DFT results

DFT-HSE06 run on silicon-I, Au–N complex (Au_{Si}–N_{Si}), charge -1, spin 1/2, about Cs symmetry finished: total spin-up minus spin-down population of the Au atoms = 0.21 electrons, total spin-up minus spin-down population of the N atoms = 0.01 electrons, total spin-up minus spin-down population of the Si atoms = 0.79 electrons
DFT-HSE06 run on α-quartz silicon dioxide [P3₂21, #154], Au interstitial (Auᵢ), charge +2, spin 1/2, about C2 symmetry finished: total spin-up minus spin-down population of the Au atoms = 0.60 electrons, total spin-up minus spin-down population of the O atoms = 0.40 electrons, total spin-up minus spin-down population of the Si atoms = 0.00 electrons
DFT-HSE06 run on monoclinic hafnium dioxide [P2₁/c, #14], Au at the Hf position (Au_{Hf}), charge +2, spin 1/2, about C1 symmetry finished: total spin-up minus spin-down population of the Au atoms = 0.00 electrons, total spin-up minus spin-down population of the Hf atoms = -0.03 electrons, total spin-up minus spin-down population of the O atoms = 1.03 electrons
DD-PBE0 on HSE06 geometries run on InGaZnO₄ (IGZO) [P2/m, #10], Au at the Ga position (Au_{Ga}), Ga and Zn ordered in rows, charge +1, spin 1/2, about Cs symmetry finished: total spin-up minus spin-down population of the Au atoms = 0.24 electrons, total spin-up minus spin-down population of the Ga atoms = -0.01 electrons, total spin-up minus spin-down population of the In atoms = 0.00 electrons, total spin-up minus spin-down population of the O atoms = 0.74 electrons, total spin-up minus spin-down population of the Zn atoms = 0.03 electrons
DD-PBE0 on HSE06 geometries run on β-silicon nitride, Au interstitial (Auᵢ), charge -2, spin 1/2, about Cs symmetry (remark: this charge is never the stable one) finished: total spin-up minus spin-down population of the Au atoms = 0.09 electrons, total spin-up minus spin-down population of the N atoms = 0.37 electrons, total spin-up minus spin-down population of the Si atoms = 0.54 electrons